Simulation summary

Compound	Space group	Method	Result
Cs6UO6	R-3	r2SCAN+rVV10	mean Bader basin volume V_Bader of Cs 34.1 Å³; mean Bader basin volume V_Bader of U 14.5 Å³; mean Bader basin volume V_Bader of O 16.0 Å³
Co5Al2SiB2	P4/mbm	DFT (r2SCAN)	mean Bader basin volume V_Bader of Co 12.2 Å³; mean Bader basin volume V_Bader of Al 4.9 Å³; mean Bader basin volume V_Bader of Si 10.7 Å³; mean Bader basin volume V_Bader of B 8.0 Å³